First-principles data

DFT-LDA run on NiAg2In (P3m1), at 8 GPa finished: N(E) within ~0.2 eV of EF = 0.501 states/eV per atom, mean Fermi speed = 5.699 10⁵ m/s
MACE-MPA-0 (machine-learned potential) run on HfZrTi2O8 (P422, No. 89) finished: enthalpy of formation = -3.36 eV atom⁻¹
PBE+rVV10L run on ZrSnS4 (P-3m1), on the lattice of TiSnS4 finished: calculated smallest valence-to-conduction band gap at the same k-point = 1.230 eV
DFT (r2SCAN) run on tetragonal magnesium difluoride, at 7.5 GPa finished: a = 4.507 Å, c lattice constant = 2.984 Å, mass per unit volume = 3.413 g/cm^3, average nearest-neighbor distance = 1.925 Å, shortest Mg–neighbor distance in the first coordination shell = 1.925 Å, distance from Mg to its farthest first-shell neighbor = 1.954 Å [expt.: MgF2 (P42/mnm) at ambient pressure: density 3.18 g/cm³ (Irtran-1); MgF2 (sellaite, rutile type, P42/mnm) at ambient pressure: a = 4.621, c = 3.05 Å (291 K, X-ray diffraction)]